Q: What does r2SCAN meta-GGA give for CrB-type SrGe (space group #63)?
A: The rms displacement along one axis at 0 K (Sr) is 0.044 Å and the rms displacement along one axis at 0 K (Ge) is 0.045 Å.

Q: What does r2SCAN meta-GGA give for NiAs-type MgSe?
A: The rms displacement along one axis at 0 K (Mg) is 0.061 Å and the rms displacement along one axis at 0 K (Se) is 0.042 Å.